First-principles data

With PBEsol, we obtain for In2AlAsSb2 (P3m1) a lowest optical phonon at the zone centre (negative if imaginary) of 32.87 cm⁻¹.
Calculations on beta-MoSi2 (P6422) with PET-OMat-S+D3(BJ) (machine-learned potential) yield a lowest optical phonon at the zone centre (negative if imaginary) of 183.9 cm⁻¹.
With MACE-MPA-0 (machine-learned potential), we obtain for anti-K2NiF4-type Ca$_{4}$As$_{2}$O (uniaxial [001] strain of +2%, laterally clamped) a lowest optical phonon at the zone centre (negative if imaginary) of 43.74 cm⁻¹.
With PET-MAD-S 1.6 (machine-learned potential), we obtain for Bi1 Cs2 Cu1 I6 (P4/mmm, tetragonal) a lowest optical phonon at the zone centre (negative if imaginary) of -85.57 cm⁻¹.
Calculations on La2 N1 P1 (R$\bar{3}$m, rhombohedral) (biaxial ε$_{∥}$ = -1%, (0001) plane) with PBE yield a lowest optical phonon at the zone centre (negative if imaginary) of -101.8 cm⁻¹.
With PBEsol, we obtain for Al1 Cu2 Ga1 O4 (P$\bar{3}$m1, trigonal) a lowest optical phonon at the zone centre (negative if imaginary) of 60.93 cm⁻¹, a mean electronic relative permittivity of 5.787, a long-wavelength refractive index (mean over directions) of 2.406 and a birefringence (extraordinary less ordinary index) of -0.320.
With PET-OMat-S (machine-learned potential), we obtain for Al2 Cu1 Ni1 (P2/m, monoclinic) a lowest optical phonon at the zone centre (negative if imaginary) of 119.9 cm⁻¹.
With CHGNet 0.3.0 (machine-learned potential), we obtain for Gd2 Mn1 O6 Ru1 (Fm$\bar{3}$m, cubic) a lowest optical phonon at the zone centre (negative if imaginary) of -314.6 cm⁻¹.
Calculations on Au2 Li4 Si1 Sn1 (R3m, rhombohedral) with MACE-MPA-0 (machine-learned potential) yield a lowest optical phonon at the zone centre (negative if imaginary) of 47.51 cm⁻¹.
Calculations on rock-salt TiC (Fm-3m) (-1% uniaxial strain along [001]) with GFN1-xTB (tight binding) yield a lowest optical phonon at the zone centre (negative if imaginary) of 371.8 cm⁻¹.
Calculations on Sr3ZrTiO7 (I4mm) with rigid-ion Morse (force field) yield a lowest optical phonon at the zone centre (negative if imaginary) of 71.92 cm⁻¹.
With PET-OMAD-S (machine-learned potential), we obtain for ordered CoGe$_{0.25}$Si$_{0.75}$ (R3, rhombohedral) (at p = 3 GPa) a lowest optical phonon at the zone centre (negative if imaginary) of 179.2 cm⁻¹.
With MACE-MPA-0 (machine-learned potential), we obtain for PtNiGeSi (Pm) a lowest optical phonon at the zone centre (negative if imaginary) of 77.93 cm⁻¹.
With PBEsol, we obtain for In2 Li1 Ru1 (Fm$\bar{3}$m, cubic) (biaxial ε$_{∥}$ = +3%, (110) plane) a lowest optical phonon at the zone centre (negative if imaginary) of 117.1 cm⁻¹.
Calculations on Al1 Ir3 (Pm$\bar{3}$m, cubic) with r2SCAN yield a lowest optical phonon at the zone centre (negative if imaginary) of 98.04 cm⁻¹.
With PBEsol, we obtain for TaAs (tantalum arsenide) (I4$_{1}$md, tetragonal) (biaxial ε$_{∥}$ = +3%, (110) plane) a lowest optical phonon at the zone centre (negative if imaginary) of 114.3 cm⁻¹.
Calculations on 4H-zinc selenide ((0001) plane strained biaxially by +3.6%, remaining dimensions unchanged) with PBEsol yield a lowest optical phonon at the zone centre (negative if imaginary) of 39.74 cm⁻¹.
Calculations on Au3In5Sn3Sb (Amm2) with MACE-MPA-0 (machine-learned potential) yield a lowest optical phonon at the zone centre (negative if imaginary) of 17.78 cm⁻¹.
With PET-OMat-S (machine-learned potential), we obtain for Br4 In1 Rb1 (P2$_{1}$/c, monoclinic) a lowest optical phonon at the zone centre (negative if imaginary) of -25.96 cm⁻¹.
With rigid-ion Morse (force field), we obtain for ordered Mg$_{0.5}$Zn$_{0.5}$O (P$\bar{6}$m2, hexagonal) (-0.8% axial strain in the [0001] direction) a lowest optical phonon at the zone centre (negative if imaginary) of 221.7 cm⁻¹.
With LDA, we obtain for CsKO (F-43m) (+1.6% biaxial strain in the (111) plane, other dimensions held) a lowest optical phonon at the zone centre (negative if imaginary) of 123.2 cm⁻¹ and a mean electronic relative permittivity of 4.008.
With MACE-MPA-0 (machine-learned potential), we obtain for Al1 In3 P3 Sb1 (R3m, rhombohedral) a lowest optical phonon at the zone centre (negative if imaginary) of 57.77 cm⁻¹.
With PBEsol, we obtain for As1 Ga1 In1 P1 (P3m1, trigonal) (biaxial ε$_{∥}$ = +1%, (11$\bar{2}$0) plane) a lowest optical phonon at the zone centre (negative if imaginary) of 53.04 cm⁻¹.
With r²SCAN+D3(BJ), we obtain for trigonal tellurium (biaxial ε$_{∥}$ = -1.6%, (0001) plane) a lowest optical phonon at the zone centre (negative if imaginary) of 87.40 cm⁻¹.